Relaxed structures from a DFT study of an ordered monolayer of the phosphonic acid C12H24F3O3P (R-PO(OH)2 → RPO3H* + ½ H2, R = 12,12,12-trifluorododecyl) on bare Co(0001)

They can include metastable forms, forms that only their symmetry keeps from distorting, and reference structures, such as a clean host or a free molecule. Many lattices were held, and may come from another functional. Learned potentials proposed many of the starting structures, and made any amorphous part.

A slab (12 C, 16 Co, 3 F, 23 H, 3 O and 1 P atoms, net moment 26.9 μB), relaxed in rev-vdW-DF2 with the first 8 atoms held:
58
Lattice="2.4633 4.2666 0 -4.9267 0 0 0 0 42" pbc="T T F"
Co -2.463 1.422 1
Co 0 1.422 1
Co -1.232 3.555 1
Co 1.232 3.555 1
Co -3.695 0.711 3.001
Co -1.232 0.711 3.001
Co -2.463 2.844 3.001
Co 0 2.844 3.001
Co -2.461 1.42 5.02
Co -0.009 1.431 5.039
Co -1.218 3.54 5.035
Co 1.23 3.562 5.054
Co -3.716 0.699 6.906
Co -2.462 2.843 6.949
Co -1.246 0.739 6.994
Co 0.025 2.846 7.052
O -1.826 1.15 8.866
O 0.228 2.89 9.144
H 0.614 1.292 9.59
P -2.474 0.032 9.691
O -4.049 0.329 9.764
C -1.89 0.136 11.396
H -1.881 2.3 11.371
H 1.662 4.234 11.356
C -2.216 1.487 12.041
H 0.126 3.57 11.966
H -3.313 1.597 12.13
H -0.473 1.581 13.322
C -1.574 1.65 13.42
H -1.661 3.814 13.456
H -1.87 0.802 14.069
C -1.942 2.963 14.107
H -3.043 3.023 14.215
H -0.186 3.067 15.368
H -3.827 1.027 15.526
C -1.287 3.131 15.477
H -1.572 2.28 16.126
C -4.113 0.174 16.172
H -0.287 0.237 16.282
H -2.356 0.271 17.433
C -3.457 0.329 17.543
H 1.392 2.493 17.632
H -1.276 3.737 18.183
C -3.825 1.627 18.259
H 0 1.686 18.361
H -2.079 1.713 19.541
C -3.182 1.748 19.639
H 1.657 3.907 19.827
H -3.458 0.866 20.247
C 1.34 3.013 20.394
H 0.239 3.057 20.462
C -2.983 3.038 21.798
H -1.884 3.07 21.76
F -0.58 1.14 22.047
H -3.262 2.134 22.358
C 1.514 4.207 22.629
F -2.314 0 22.791
F 2.058 4.198 23.872

A slab (12 C, 16 Co, 3 F, 23 H, 3 O and 1 P atoms, net moment 26.9 μB), relaxed in rev-vdW-DF2 with the first 8 atoms held:
58
Lattice="2.4633 4.2666 0 -4.9267 0 0 0 0 42" pbc="T T F"
Co -2.463 1.422 1
Co 0 1.422 1
Co -1.232 3.555 1
Co 1.232 3.555 1
Co -3.695 0.711 3.001
Co -1.232 0.711 3.001
Co -2.463 2.844 3.001
Co 0 2.844 3.001
Co 0.012 1.404 5.033
Co -1.242 3.561 5.037
Co 1.233 3.551 5.019
Co -2.467 1.427 5.052
Co -1.233 0.709 6.944
Co -0.02 2.829 6.903
Co -3.673 0.705 7.043
Co -2.481 2.868 6.992
O 1.87 3.258 8.869
O -3.469 0.726 9.118
H -0.621 3.391 9.571
P 1.218 2.131 9.677
O -0.358 2.429 9.747
H -2.042 2.045 11.344
H -0.664 0.107 11.386
C -3.131 2.21 11.382
H -3.581 1.367 11.938
C 1.46 3.55 12.042
H 0.361 3.655 12.12
H -1.739 3.63 13.343
C 2.085 3.697 13.428
H -0.469 1.592 13.476
C -0.759 0.737 14.118
H -3.145 2.843 14.064
H -1.862 0.793 14.208
H -3.951 0.85 15.406
C -0.127 0.902 15.498
H -0.226 3.062 15.555
H -0.414 0.044 16.138
C -0.515 2.204 16.193
H -1.618 2.255 16.282
H 1.217 2.316 17.485
C 0.113 2.362 17.576
H -2.453 0.256 17.665
H -0.171 1.497 18.207
C -0.282 3.654 18.286
H -1.386 3.7 18.367
H 1.437 3.753 19.599
C 0.333 3.78 19.678
H -2.234 1.672 19.855
H 0.051 2.898 20.281
C -2.558 0.778 20.42
H -3.661 0.816 20.463
C -1.984 0.816 21.837
H -0.885 0.848 21.82
F -2.06 3.186 22.05
H 0.188 4.184 22.399
C -2.432 1.994 22.645
F 1.127 2.048 22.785
F -1.907 2.008 23.896

A slab (12 C, 16 Co, 3 F, 23 H, 3 O and 1 P atoms, net moment 26.6 μB), relaxed in rev-vdW-DF2 with the first 8 atoms held:
58
Lattice="-4.9267 0 0 0 -4.2666 0 0 0 42" pbc="T T F"
Co -2.463 -2.844 1
Co 0 -2.844 1
Co -3.695 -0.711 1
Co -1.232 -0.711 1
Co -3.695 -3.555 3.001
Co -1.232 -3.555 3.001
Co -2.463 -1.422 3.001
Co 0 -1.422 3.001
Co -4.919 -2.845 5.02
Co -2.475 -2.835 5.045
Co -3.675 -0.705 5.049
Co -1.244 -0.721 5.023
Co -1.239 -3.559 6.916
Co -4.926 -1.417 6.926
Co -3.726 -3.558 6.996
Co -2.438 -1.442 7.039
O -4.343 -3.999 8.858
O -2.469 -1.471 9.07
H -2.3 -2.729 9.844
P -3.32 -0.397 9.801
O -2.35 -3.589 10.425
H -0.032 -1.798 10.68
C -4.175 -1.188 11.169
H -3.475 -1.899 11.636
H -0.477 -3.762 11.737
C -4.785 -0.262 12.223
H -1.505 -1.592 12.623
H -3.978 -4.008 12.771
C -0.726 -1.055 13.199
H -0.118 -1.843 13.681
H -1.996 -3.676 13.785
C -1.395 -0.2 14.271
H -3.056 -1.536 14.621
H -0.62 -3.938 14.86
C -2.282 -1.009 15.214
H -1.679 -1.805 15.69
H -3.575 -3.652 15.822
C -2.96 -0.172 16.296
H -4.595 -1.539 16.664
H -2.186 -3.904 16.881
C -3.826 -0.995 17.247
H -3.202 -1.775 17.723
H -0.239 -3.676 17.86
C -4.507 -0.163 18.332
H -1.133 -1.605 18.78
H -3.742 -3.854 18.885
C -0.382 -1 19.325
H -4.63 -1.728 19.81
H -1.836 -3.783 19.933
C -1.077 -0.167 20.402
H -0.34 -3.773 20.881
H -2.507 -1.692 21.028
C -1.729 -1.048 21.467
H -0.983 -1.707 21.939
F -3.355 -3.683 22.1
C -2.381 -0.275 22.584
F -1.491 -3.769 23.271
F -3.001 -1.08 23.485

A slab (12 C, 20 Co, 3 F, 23 H, 3 O and 1 P atoms, net moment 33 μB), relaxed in rev-vdW-DF2 with the first 10 atoms held:
62
Lattice="-6.1583 -2.1333 0 0 -4.2666 0 0 0 42" pbc="T T F"
Co -3.695 -4.978 1
Co -4.927 -2.844 1
Co -2.463 -2.844 1
Co 0 -2.844 1
Co -1.232 -0.711 1
Co -4.927 -5.689 3.001
Co -3.695 -3.555 3.001
Co -1.232 -3.555 3.001
Co -2.463 -1.422 3.001
Co 0 -1.422 3.001
Co -3.684 -4.964 5.043
Co -4.912 -2.856 5.034
Co -0.007 -2.85 5.021
Co -1.231 -0.714 5.028
Co -2.472 -2.846 5.057
Co -4.92 -5.672 6.924
Co -6.152 -3.579 6.948
Co -1.202 -3.582 6.972
Co -2.452 -1.415 6.973
Co -3.723 -3.514 7.053
O -1.606 -0.667 8.693
O -3.533 -3.31 9.136
P -2.558 -4.332 9.766
H -3.548 -2.036 9.903
H -0.999 -2.744 10.476
O -3.378 -1.192 10.489
C -1.534 -3.548 11.014
H -6.073 -2.859 10.954
H -2.197 -3.056 11.746
C -0.531 -0.206 11.712
H -5.245 -5.05 12.054
H -1.071 -0.985 12.279
C -5.774 -5.815 12.646
H -4.208 -3.033 12.623
H -0.227 -3.138 13.392
C -4.745 -2.415 13.368
H -3.192 -5.192 13.477
H -5.259 -3.132 14.036
C -3.736 -1.596 14.169
H -2.216 -3.136 14.26
H -4.275 -5.198 14.872
C -2.733 -2.443 14.951
H -1.132 -0.992 14.992
H -3.277 -3.092 15.664
C -1.7 -1.613 15.711
H -0.214 -3.18 15.891
H -2.222 -0.9 16.376
C -0.731 -2.451 16.543
H -5.237 -3.186 16.571
C -5.858 -3.745 17.297
H -1.306 -3.053 17.272
H -4.377 -5.296 17.607
H -0.224 -0.854 17.9
C -4.956 -4.575 18.212
H -3.394 -3.059 18.351
H -5.584 -5.163 18.904
C -4.005 -3.688 19.017
F -2.244 -1.031 19.146
H -4.569 -3.014 19.68
C -3.045 -4.45 19.89
F -2.193 -3.636 20.574
F -3.683 -5.229 20.815

A slab (12 C, 20 Co, 3 F, 23 H, 3 O and 1 P atoms, net moment 33 μB), relaxed in rev-vdW-DF2 with the first 10 atoms held:
62
Lattice="-6.1583 -2.1333 0 0 -4.2666 0 0 0 42" pbc="T T F"
Co -3.695 -4.978 1
Co -4.927 -2.844 1
Co -2.463 -2.844 1
Co 0 -2.844 1
Co -1.232 -0.711 1
Co -4.927 -5.689 3.001
Co -3.695 -3.555 3.001
Co -1.232 -3.555 3.001
Co -2.463 -1.422 3.001
Co 0 -1.422 3.001
Co -6.153 -4.97 5.035
Co -3.675 -4.993 5.04
Co -4.925 -2.848 5.021
Co -2.446 -2.836 5.035
Co -1.243 -0.715 5.064
Co -3.686 -3.575 6.925
Co -4.907 -5.67 6.952
Co -1.216 -3.558 6.972
Co -6.115 -3.529 6.978
Co -2.481 -1.471 7.063
O -0.331 -4.315 8.673
O -2.254 -1.663 9.151
P -1.267 -0.644 9.765
H -2.25 -2.935 9.912
H -5.851 -4.363 10.447
O -2.068 -3.779 10.497
H -4.755 -2.125 10.928
C -0.223 -1.43 10.996
C -5.373 -2.64 11.688
H -0.876 -1.927 11.734
H -3.936 -4.202 12.036
H -5.91 -6.124 12.253
C -4.463 -3.434 12.625
H -2.896 -1.95 12.608
C -3.433 -2.571 13.35
H -5.079 -3.974 13.37
H -1.88 -4.061 13.453
H -3.947 -1.857 14.021
C -2.423 -3.393 14.148
H -0.904 -1.854 14.241
H -2.962 -4.06 14.848
C -1.421 -2.548 14.931
H -5.98 -6.135 14.972
H -1.965 -1.899 15.644
C -0.389 -3.378 15.691
H -5.056 -3.949 15.861
H -0.91 -4.088 16.359
C -5.576 -4.671 16.519
H -3.926 -1.805 16.558
H -6.149 -4.061 17.242
C -4.547 -5.506 17.279
H -3.071 -3.95 17.576
H -5.073 -1.992 17.889
C -3.646 -4.669 18.187
H -2.077 -1.909 18.321
H -4.272 -4.08 18.879
C -2.687 -1.282 18.99
F -0.943 -3.92 19.098
H -3.242 -1.958 19.658
C -1.723 -4.78 19.852
F -0.85 -1.319 20.519
F -2.355 -4.011 20.789

A slab (12 C, 20 Co, 3 F, 23 H, 3 O and 1 P atoms, net moment 33 μB), relaxed in rev-vdW-DF2 with the first 10 atoms held:
62
Lattice="-6.1583 -2.1333 0 0 -4.2666 0 0 0 42" pbc="T T F"
Co -3.695 -4.978 1
Co -4.927 -2.844 1
Co -2.463 -2.844 1
Co 0 -2.844 1
Co -1.232 -0.711 1
Co -4.927 -5.689 3.001
Co -3.695 -3.555 3.001
Co -1.232 -3.555 3.001
Co -2.463 -1.422 3.001
Co 0 -1.422 3.001
Co -6.152 -4.985 5.01
Co -4.908 -2.859 5.028
Co -1.238 -0.722 5.039
Co -3.665 -4.972 5.06
Co -2.475 -2.835 5.066
Co -4.941 -5.701 6.922
Co -6.149 -3.563 6.935
Co -1.21 -3.56 6.937
Co -3.721 -3.568 7.034
Co -2.424 -1.425 7.061
O -3.869 -3.505 9.019
O -2.13 -1.646 9.04
H -4.304 -4.68 9.706
P -3.262 -2.323 9.821
O -4.447 -5.606 10.166
H -1.288 -4.465 10.847
H -0.559 -2.895 11.156
C -2.709 -2.914 11.432
C -1.338 -3.588 11.516
H -3.505 -3.588 11.798
H -2.732 -2.029 12.093
H -5.746 -3.395 12.582
H -5.064 -1.792 12.886
C -1.061 -3.989 12.967
C -5.855 -2.492 13.215
H -1.854 -4.682 13.315
H -1.158 -3.092 13.611
H -4.147 -4.389 14.383
C -5.65 -2.859 14.685
H -3.486 -2.777 14.689
C -4.288 -3.477 14.997
H -0.29 -1.425 15.004
H -5.785 -6.217 15.307
H -2.603 -1.088 16.21
C -4.117 -3.828 16.475
H -1.952 -3.739 16.51
H -4.918 -4.53 16.781
C -2.757 -4.438 16.813
H -4.27 -2.917 17.087
H -1.133 -2.066 18.081
C -2.615 -4.775 18.298
H -0.445 -0.462 18.368
H -3.428 -1.196 18.595
C -1.269 -1.134 18.658
H -2.774 -3.858 18.897
F -5.622 -5.168 19.696
C -1.187 -1.451 20.155
H -1.978 -2.167 20.435
C -6.033 -4.197 20.58
F -4.999 -3.307 20.658
H -1.339 -0.55 20.771
F -6.126 -4.796 21.807

A slab (12 C, 24 Co, 3 F, 23 H, 3 O and 1 P atoms, net moment 39.8 μB), relaxed in rev-vdW-DF2 with the first 12 atoms held:
66
Lattice="-1.2317 6.3999 0 -4.9267 0 0 0 0 42" pbc="T T F"
Co -4.927 1.422 1
Co -2.463 1.422 1
Co -3.695 3.555 1
Co -1.232 3.555 1
Co -4.927 5.689 1
Co -2.463 5.689 1
Co -3.695 0.711 3.001
Co -1.232 0.711 3.001
Co -4.927 2.844 3.001
Co -2.463 2.844 3.001
Co -3.695 4.978 3.001
Co -1.232 4.978 3.001
Co -4.94 1.41 5.025
Co -2.45 1.409 5.026
Co -3.692 3.559 5.02
Co -1.232 3.572 5.033
Co -4.926 5.669 5.05
Co -2.457 5.692 5.09
Co -3.701 0.721 6.919
Co -4.922 2.832 6.921
Co -2.471 2.84 6.924
Co -3.692 4.944 7
Co -1.217 4.962 7.047
Co -1.247 0.753 7.056
O -1.403 0.809 9.091
O -3.649 4.823 9.205
O -1.195 5.052 9.189
H -4.647 5.048 9.377
P -2.453 5.805 9.651
H -0.708 3.647 11.473
C -2.548 5.902 11.45
H -2.256 0.052 11.645
H -3.18 3.837 11.689
H -0.497 0.165 11.782
C -2.535 4.568 12.208
C -1.151 3.959 12.437
H -4.289 1.821 12.832
H -1.884 1.992 12.945
H -5.407 4.73 12.865
H -3.003 4.74 13.195
C -1.23 2.764 13.39
C -4.813 2.141 13.755
H -3.068 0.02 14.179
H -4.163 2.909 14.216
H -0.672 0.185 14.257
H -1.739 3.081 14.322
C -4.945 0.954 14.71
C -3.61 0.322 15.096
H -5.575 4.728 15.512
H -2.974 1.082 15.586
H -0.54 1.282 15.631
H -3.071 4.607 15.606
C -4.99 5.516 16.024
C -3.653 4.943 16.486
H -5.581 5.815 16.908
H -1.891 2.843 17.007
H -4.403 2.976 17.02
H -3.059 5.746 16.959
C -3.8 3.783 17.471
C -2.439 3.225 17.885
H -1.819 4.011 18.345
F -3.291 1.053 18.421
H -4.342 4.126 18.369
C -2.518 2.096 18.88
F -1.279 1.569 19.138
F -3.05 2.484 20.071

A slab (12 C, 24 Co, 3 F, 23 H, 3 O and 1 P atoms, net moment 39.8 μB), relaxed in rev-vdW-DF2 with the first 12 atoms held:
66
Lattice="-1.2317 6.3999 0 -4.9267 0 0 0 0 42" pbc="T T F"
Co -4.927 1.422 1
Co -2.463 1.422 1
Co -3.695 3.555 1
Co -1.232 3.555 1
Co -4.927 5.689 1
Co -2.463 5.689 1
Co -3.695 0.711 3.001
Co -1.232 0.711 3.001
Co -4.927 2.844 3.001
Co -2.463 2.844 3.001
Co -3.695 4.978 3.001
Co -1.232 4.978 3.001
Co -4.94 1.411 5.024
Co -2.451 1.411 5.024
Co -3.693 3.559 5.021
Co -1.233 3.573 5.034
Co -4.927 5.67 5.05
Co -2.458 5.692 5.088
Co -3.703 0.723 6.918
Co -4.924 2.834 6.922
Co -2.473 2.842 6.924
Co -1.25 0.754 7.042
Co -3.694 4.945 6.999
Co -1.219 4.966 7.046
O -1.42 0.813 9.057
O -3.651 4.824 9.214
O -1.196 5.069 9.187
H -4.651 5.048 9.379
P -2.459 5.817 9.639
H -3.203 0.565 11.02
C -2.537 5.954 11.43
H -0.434 0.156 11.73
C -2.617 0.228 11.895
H -2.402 4.947 11.858
H -1.758 2.175 12.242
H -4.232 2.457 12.338
H -4.472 5.888 12.426
C -2.381 1.443 12.792
C -3.684 2.104 13.235
H -1.795 1.141 13.682
H -4.333 1.343 13.711
H -2.848 4.037 13.742
H -5.385 4.209 13.743
C -3.494 3.268 14.204
C -4.81 3.907 14.641
H -4.005 5.874 15.04
H -2.943 2.918 15.1
H -5.434 3.149 15.154
H -1.57 6.115 15.15
C -4.62 5.113 15.559
C -5.928 5.748 16.027
H -4.03 4.806 16.444
H -3.863 1.282 16.518
H -1.634 4.978 16.501
H -1.462 1.46 16.74
C -4.464 0.493 17.01
C -0.82 1.11 17.57
H -3.851 0.125 17.855
H -4.868 3.061 17.955
H -1.393 0.342 18.117
F -2.551 3.433 18.174
C -0.489 2.277 18.501
C -1.677 2.944 19.127
H -4.768 1.948 19.328
F -2.407 2.101 19.923
F -1.324 4.012 19.901

A slab (12 C, 24 Co, 3 F, 23 H, 3 O and 1 P atoms, net moment 39.4 μB), relaxed in rev-vdW-DF2 with the first 12 atoms held:
66
Lattice="-7.39 0 0 0 -4.2666 0 0 0 42" pbc="T T F"
Co -4.927 -2.844 1
Co -2.463 -2.844 1
Co 0 -2.844 1
Co -6.158 -0.711 1
Co -3.695 -0.711 1
Co -1.232 -0.711 1
Co -6.158 -3.555 3.001
Co -3.695 -3.555 3.001
Co -1.232 -3.555 3.001
Co -4.927 -1.422 3.001
Co -2.463 -1.422 3.001
Co 0 -1.422 3.001
Co -7.388 -2.851 5.022
Co -4.909 -2.859 5.036
Co -6.155 -0.72 5.021
Co -1.24 -0.72 5.041
Co -2.481 -2.841 5.065
Co -3.675 -0.705 5.058
Co -1.203 -3.557 6.943
Co -4.946 -1.436 6.936
Co -6.172 -3.561 6.951
Co -7.359 -1.423 6.956
Co -2.428 -1.425 7.029
Co -3.728 -3.573 7.053
O -2.022 -1.678 8.96
O -3.758 -3.543 9.06
P -3.085 -2.373 9.823
H -4.147 -0.474 9.804
O -4.227 -1.39 10.287
H -0.91 -0.132 10.509
H -0.248 -2.778 10.765
C -0.914 -3.542 11.207
C -2.329 -2.968 11.345
H -3.02 -3.711 11.783
H -6.27 -1.092 11.879
H -2.321 -2.105 12.034
H -5.673 -3.722 12.151
C -0.386 -3.964 12.579
C -6.348 -0.23 12.566
H -1.058 -0.469 13.006
H -0.448 -3.101 13.272
H -4.396 -2.083 13.342
H -3.754 -0.451 13.578
C -4.455 -1.198 14.002
C -5.874 -0.634 13.963
H -6.571 -1.389 14.379
H -5.94 -4.027 14.641
H -2.501 -3.032 14.853
H -1.872 -1.389 15.052
C -4.001 -1.568 15.412
C -2.58 -2.124 15.483
H -4.702 -2.309 15.843
H -4.075 -0.678 16.064
H -0.65 -3.913 16.365
H -0.016 -2.277 16.598
C -2.154 -2.461 16.912
C -0.732 -3.013 17
H -2.863 -3.193 17.342
H -2.244 -1.555 17.542
F -6.064 -0.576 17.603
C -0.358 -3.376 18.44
F -5.369 -2.993 18.531
C -6.355 -3.935 18.591
H -1.05 -4.143 18.827
H -0.432 -2.506 19.112
F -6.199 -0.32 19.788

A slab (12 C, 24 Co, 3 F, 23 H, 3 O and 1 P atoms, net moment 39.4 μB), relaxed in rev-vdW-DF2 with the first 12 atoms held:
66
Lattice="-7.39 0 0 0 -4.2666 0 0 0 42" pbc="T T F"
Co -4.927 -2.844 1
Co -2.463 -2.844 1
Co 0 -2.844 1
Co -6.158 -0.711 1
Co -3.695 -0.711 1
Co -1.232 -0.711 1
Co -6.158 -3.555 3.001
Co -3.695 -3.555 3.001
Co -1.232 -3.555 3.001
Co -4.927 -1.422 3.001
Co -2.463 -1.422 3.001
Co 0 -1.422 3.001
Co -2.463 -2.852 5.025
Co -7.386 -2.84 5.043
Co -4.933 -2.837 5.045
Co -3.713 -0.725 5.038
Co -1.23 -0.714 5.032
Co -6.142 -0.718 5.065
Co -3.679 -3.587 6.943
Co -6.161 -3.558 6.973
Co -1.265 -3.534 6.973
Co -2.473 -1.433 6.953
Co -0.04 -1.396 6.982
Co -4.894 -1.473 7.077
O -7.061 -0.053 8.649
O -5.159 -1.677 9.171
P -6.164 -0.668 9.768
H -5.183 -2.966 9.954
H -0.314 -2.308 10.341
O -5.398 -3.8 10.535
H -1.504 -0.051 10.651
C -7.273 -1.474 10.925
H -2.512 -2.139 11.491
C -1.009 -0.593 11.478
H -6.678 -1.924 11.737
H -3.62 -4.224 12.1
H -0.588 -4.1 12.159
C -2.054 -1.435 12.213
H -4.647 -2.161 12.782
C -3.154 -0.602 12.865
H -1.555 -2.059 12.98
H -5.844 -0.021 13.327
C -4.239 -1.451 13.527
H -2.709 -4.189 13.617
H -6.856 -2.208 14.113
C -5.376 -0.626 14.127
H -3.785 -2.082 14.317
H -0.691 -0.07 14.634
C -6.44 -1.47 14.827
H -4.961 -4.166 14.85
C -0.187 -0.648 15.432
H -1.671 -2.224 15.472
H -5.964 -2.068 15.627
H -7.153 -4.172 16.13
H -2.833 -0.06 16.091
C -1.215 -1.5 16.174
H -3.858 -2.222 16.837
C -2.317 -0.679 16.846
H -0.695 -2.102 16.943
F -5.112 -4.24 17.494
H -1.86 -4.252 17.572
C -3.334 -1.573 17.557
H -2.837 -2.229 18.288
C -4.395 -0.821 18.315
F -5.309 -1.646 18.897
F -3.868 -0.044 19.311
